r2SCAN + T-matrix and Boltzmann transport gives Nb on C's site in 3C-SiC in F-43m (charge +1, Nb relaxed off the site, no free-carrier scattering) (remark: this method missed its lab check on dopants that give free carriers; the defect's scattering is probably a little low; may not be converged in the phonon mesh; rough, as it's largely extrapolated to long waves) a kL (300 K, defect conc. 1e21 cm⁻³) of 58.0 W/(m·K).

HSE06 (partly with r2SCAN force constants) + T-matrix and Boltzmann transport predicts that Si on Al's site in alpha-Al2O3 in R-3c (charge +1, no free-carrier scattering, averaged over directions) (remark: the same calculation in r2SCAN missed its lab check on dopants that give free carriers; the defect's scattering is probably a little low) has a lattice thermal conductivity at 300 K for a defect concentration of 1 × 10¹⁷ cm⁻³ of 37.3 W/(m·K), a kL (300 K, defect conc. 1e18 cm⁻³) of 37.3 W/(m·K), a lattice thermal conductivity κl (300 K, 1e19 defects/cm³) of 37.2 W/(m·K), a lattice thermal conductivity κL (300 K, 1e20 defects/cm³) of 36.0 W/(m·K) and a kL (300 K, defect conc. 1e21 cm⁻³) of 29.8 W/(m·K).

r2SCAN + T-matrix and Boltzmann transport predicts that Ga-site Si (Si_Ga) in beta-gallium oxide (tet. Ga site, q = +1, defect conc. 1E20 cm-3, carrier-phonon scattering omitted, cell edges b < c < a) (remark: this method missed its lab check on dopants that give free carriers; the defect's scattering is probably a little low) has a lattice thermal conductivity along the a axis at 300 K of 13.0 W/(m·K), a κph (∥ b, T = 300 K) of 20.0 W/(m·K) and a lattice thermal conductivity κL along c* at 300 K of 16.7 W/(m·K).

r2SCAN + T-matrix and Boltzmann transport gives a substitutional Y dopant (Y_Si) in Si (silicon) (off-centre Y configuration, q = -1, n_def = 1 × 10^20 cm^-3, phonon–electron scattering omitted) (remark: this method missed its lab check on dopants that give free carriers; rough, as an atom is too loosely held to be harmonic) a κL (300 K, defect mass perturbation only) of 91.4 W/(m·K) and a lattice thermal conductivity κL at 300 K including only the force-constant perturbation of the defect of 46.8 W/(m·K).

HSE06 (partly with r2SCAN force constants) + T-matrix and Boltzmann transport predicts that a substitutional In dopant (In_C) in C (carbon) in Fd-3m (q = +1, 2 unpaired spins, without phonon-carrier scattering) (remark: the same calculation in r2SCAN missed its lab check on dopants that give free carriers; leaves out scattering by the defect's spin or reorientation; rough, as it's largely extrapolated to long waves; rough, as its spin state depends on the k-points) has a kL (300 K, defect conc. 1e21 cm⁻³) of 99.0 W/(m·K).

PBEsol (partly with r2SCAN force constants) + T-matrix and Boltzmann transport predicts that an interstitial As atom (As_i) in beta-silicon nitride (q = +2, spin 1/2, defects at 1×10²⁶ m⁻³, phonon-electron scattering omitted, mean over crystal directions) (remark: the same calculation in r2SCAN missed its lab check on dopants that give free carriers; the defect's scattering is probably a little low; leaves out scattering by the defect's spin or reorientation; this method makes the pure crystal's conductivity far too high; rough, as an atom is too loosely held to be harmonic) has a lattice thermal conductivity κL at 300 K with the defect modeled as a massless force-constant perturbation of 107 W/(m·K).

r2SCAN + T-matrix and Boltzmann transport gives Zn-site Ti (Ti_Zn) in ZnO (zinc oxide) (+2 charge state, 1 × 10²⁰ defects per cm³, excluding scattering by free carriers, isotropic average) (remark: this method missed its lab check on dopants that give free carriers; the defect's scattering is probably a little low) a kL (T = 300 K, boundary scattering length 20 nm) of 9.33 W/(m·K), a kL (T = 300 K, boundary scattering length 100 nm) of 17.3 W/(m·K) and a kL (T = 300 K, boundary scattering length 1000 nm) of 27.5 W/(m·K).

r2SCAN + T-matrix and Boltzmann transport gives Ga-site Bi (Bi_Ga) in GaN (gallium nitride) (charge state 0, orientational average) (remark: this method missed its lab check; rough, as it's largely extrapolated to long waves) a kL (300 K, defect conc. 1e21 cm⁻³) of 22.5 W/(m·K).

r2SCAN + T-matrix and Boltzmann transport gives Al-site Mo (Mo_Al) in AlAs (aluminum arsenide) (q = +1, 2 unpaired spins, without phonon-carrier scattering) (remark: this method missed its lab check on dopants that give free carriers; the defect's scattering is probably a little low; leaves out scattering by the defect's spin or reorientation) a lattice thermal conductivity at 300 K for a defect concentration of 1 × 10¹⁷ cm⁻³ of 100 W/(m·K), a kL (300 K, defect conc. 1e18 cm⁻³) of 97.7 W/(m·K), a lattice thermal conductivity κl (300 K, 1e19 defects/cm³) of 80.4 W/(m·K), a lattice thermal conductivity κL (300 K, 1e20 defects/cm³) of 40.9 W/(m·K) and a kL (300 K, defect conc. 1e21 cm⁻³) of 15.2 W/(m·K).

r2SCAN + T-matrix and Boltzmann transport gives N-site As (As_N) in AlN (aluminum nitride) (q = +1, spin 1/2, defects at 1×10²⁶ m⁻³, phonon-electron scattering omitted, mean over crystal directions) (remark: this method missed its lab check on dopants that give free carriers; leaves out scattering by the defect's spin or reorientation) a κL (300 K, defect mass perturbation only) of 166 W/(m·K).

r2SCAN + T-matrix and Boltzmann transport gives Zn on Mg's site in MgO in Fm-3m (neutral, 1e20 defects/cm³) (remark: this method missed its lab check) a κL (300 K, defect mass perturbation only) of 45.8 W/(m·K) and a lattice thermal conductivity κL at 300 K including only the force-constant perturbation of the defect of 52.5 W/(m·K).

HSE06 (partly with r2SCAN force constants) + T-matrix and Boltzmann transport gives Ge-site Hf (Hf_Ge) in tetragonal germanium dioxide (neutral defects, 1 × 10²⁰ cm⁻³, directionally averaged) (remark: the same calculation in r2SCAN missed its lab check) a κL (300 K, defect mass perturbation only) of 41.3 W/(m·K) and a lattice thermal conductivity κL at 300 K including only the force-constant perturbation of the defect of 45.1 W/(m·K).

r2SCAN + T-matrix and Boltzmann transport gives Ga-site La (La_Ga) in ZnInGaO4 (indium gallium zinc oxide) in R3m (ordered structure, neutral charge state, defect concentration 1×10²⁰ cm⁻³) (remark: this method missed its lab check; the real, disordered material conducts heat much less well) a lattice thermal conductivity perpendicular to the c axis at 300 K of 19.6 W/(m·K) and a κph(300 K) along c of 15.6 W/(m·K).

HSE06 (partly with r2SCAN force constants) + T-matrix and Boltzmann transport predicts that Li on Hf's site in monoclinic HfO2 in P21/c (charge -3, no free-carrier scattering, 1e20 defects/cm³, averaged over directions) (remark: the same calculation in r2SCAN missed its lab check on dopants that give free carriers; the host's anharmonic force constants fit less well than usual; rough, as an atom is too loosely held to be harmonic) has a κL (300 K, defect mass perturbation only) of 12.2 W/(m·K).

r2SCAN + T-matrix and Boltzmann transport gives Ge-site Nb (Nb_Ge) in zinc blende Ge0.5Si0.5 in F-43m (ordered model, q = +1, Nb relaxed off-site, without phonon–carrier scattering) (remark: this method missed its lab check on dopants that give free carriers; the real, disordered material conducts heat much less well) a lattice thermal conductivity at 300 K for a defect concentration of 1 × 10¹⁷ cm⁻³ of 127 W/(m·K), a kL (300 K, defect conc. 1e18 cm⁻³) of 123 W/(m·K), a lattice thermal conductivity κl (300 K, 1e19 defects/cm³) of 97.4 W/(m·K), a lattice thermal conductivity κL (300 K, 1e20 defects/cm³) of 44.8 W/(m·K) and a kL (300 K, defect conc. 1e21 cm⁻³) of 15.1 W/(m·K).

PBEsol (partly with r2SCAN force constants) + T-matrix and Boltzmann transport gives an interstitial O atom (O_i) in cubic boron nitride (q = -2, no scattering by free electrons or holes) (remark: the same calculation in r2SCAN missed its lab check on dopants that give free carriers; the defect's scattering is probably a little low) a lattice thermal conductivity at 300 K for a defect concentration of 1 × 10¹⁷ cm⁻³ of 865 W/(m·K), a kL (300 K, defect conc. 1e18 cm⁻³) of 835 W/(m·K), a lattice thermal conductivity κl (300 K, 1e19 defects/cm³) of 656 W/(m·K), a lattice thermal conductivity κL (300 K, 1e20 defects/cm³) of 311 W/(m·K) and a kL (300 K, defect conc. 1e21 cm⁻³) of 118 W/(m·K).

r2SCAN + T-matrix and Boltzmann transport predicts that P-site O (O_P) in zinc blende boron phosphide in F-43m (1 × 10²⁰ cm⁻³ neutral defects, each with 1 unpaired spin) (remark: this method missed its lab check; leaves out scattering by the defect's spin or reorientation) has a kL (T = 300 K, boundary scattering length 20 nm) of 28.4 W/(m·K), a kL (T = 300 K, boundary scattering length 100 nm) of 68.6 W/(m·K) and a kL (T = 300 K, boundary scattering length 1000 nm) of 138 W/(m·K).

r2SCAN + T-matrix and Boltzmann transport gives In-site Zn (Zn_In) in InN (indium nitride) (-1 charge state, 1 × 10²⁰ defects per cm³, excluding scattering by free carriers, isotropic average) (remark: this method missed its lab check on dopants that give free carriers; the defect's scattering is probably a little low) a lattice thermal conductivity κL at 300 K including only the force-constant perturbation of the defect of 87.1 W/(m·K).

r2SCAN + T-matrix and Boltzmann transport predicts that Ga-site Ge (Ge_Ga) in GaSb (gallium antimonide) (q = +1, no scattering by free electrons or holes) (remark: this method missed its lab check on dopants that give free carriers; the defect's scattering is probably a little low; the change in the bonds probably reaches beyond the atoms calculated) has a lattice thermal conductivity at 300 K for a defect concentration of 1 × 10¹⁷ cm⁻³ of 36.3 W/(m·K), a kL (300 K, defect conc. 1e18 cm⁻³) of 36.2 W/(m·K), a lattice thermal conductivity κl (300 K, 1e19 defects/cm³) of 36.0 W/(m·K), a lattice thermal conductivity κL (300 K, 1e20 defects/cm³) of 34.3 W/(m·K) and a kL (300 K, defect conc. 1e21 cm⁻³) of 26.3 W/(m·K).

r2SCAN + T-matrix and Boltzmann transport predicts that As-site Bi (Bi_As) in GaAs (gallium arsenide) (electrically neutral, 1x10^20 defects/cc) (remark: this method missed its lab check) has a kL (T = 300 K, boundary scattering length 20 nm) of 5.69 W/(m·K), a kL (T = 300 K, boundary scattering length 100 nm) of 10.8 W/(m·K) and a kL (T = 300 K, boundary scattering length 1000 nm) of 17.4 W/(m·K).

HSE06 (partly with r2SCAN force constants) + T-matrix and Boltzmann transport predicts that In-site Ca (Ca_In) in bixbyite indium oxide (In(C2) site, q = -1, without phonon-carrier scattering, n_def = 1e20 cm⁻³) (remark: the same calculation in r2SCAN missed its lab check on dopants that give free carriers; the defect's scattering is probably a little low) has a lattice thermal conductivity κL at 300 K including only the force-constant perturbation of the defect of 12.4 W/(m·K).

r2SCAN + T-matrix and Boltzmann transport predicts that Sn-site P (P_Sn) in cassiterite (tin dioxide) (+1 charge state, 1 × 10²⁰ defects per cm³, excluding scattering by free carriers, isotropic average) (remark: this method missed its lab check on dopants that give free carriers; the defect's scattering is probably a little low) has a kL (T = 300 K, boundary scattering length 20 nm) of 9.93 W/(m·K), a kL (T = 300 K, boundary scattering length 100 nm) of 17.9 W/(m·K) and a kL (T = 300 K, boundary scattering length 1000 nm) of 28.0 W/(m·K).

r2SCAN + T-matrix and Boltzmann transport gives P-site N (N_P) in zinc blende aluminum phosphide (electrically neutral, 1x10^20 defects/cc) (remark: this method missed its lab check) a κL (300 K, defect mass perturbation only) of 92.5 W/(m·K) and a lattice thermal conductivity κL at 300 K including only the force-constant perturbation of the defect of 75.3 W/(m·K).

PBEsol (partly with r2SCAN force constants) + T-matrix and Boltzmann transport gives Sn on In's site in zinc-blende InP in F-43m (charge +1, no free-carrier scattering, 1e20 defects/cm³) (remark: the same calculation in r2SCAN missed its lab check on dopants that give free carriers) a κL (300 K, defect mass perturbation only) of 50.9 W/(m·K).